First-principles data

According to N12, monoclinic NaHSe in C2/m, No. 12 (remark: doubtful) has an extinction coefficient at 193 nm of 0.913. According to GGA-PBEsol, tetragonal ordered HfFeIrAl0.5Ga0.5 in P-4m2, No. 115 (remark: doubtful: two programs disagree under PBEsol) has an extinction coefficient at 193 nm of 2.465. At the GGA-PBEsol level, Al2SSeTe in P1 (P1 order with 62% unlike pairs) (remark: doubtful: it relaxed to a cell whose proportions differ from the given one's by over 8%) shows an extinction coefficient at 193 nm of 2.198 and a polarization-averaged long-wavelength refractive index of 2.572. At the GGA-PBEsol level, rhombohedral CaTiCl6 in R-3, No. 148 shows an extinction coefficient at 193 nm of 1.246.